First-principles data

BeO in Fm-3m was studied in a search for surface states (r²SCAN) (remark: a learned potential puts a cut that couldn't be used 0.48 J/m² lower; the crystal distorts in a learned potential), where its calculated reach of filled surface states into the gap equals 0.20 eV.